DFT results

AFQMC on the volume (against r2SCAN) gives schiavinatoite (NbBO$_{4}$) a correction by AFQMC to the volume of -1.0 %.
AFQMC on the volume (against r2SCAN) gives LiYRuH$_{6}$ in F$\bar{4}$3m a correction by AFQMC to the volume of -1.6 %.
AFQMC on the volume (against r2SCAN) predicts that AgAl$_{3}$As$_{2}$Se$_{2}$ in P$\bar{4}$m2 has a correction by AFQMC to the volume of -0.5 %.
AFQMC on the volume (against r2SCAN) gives ilmenite-type zinc metatitanate a correction by AFQMC to the volume of 0.4 %.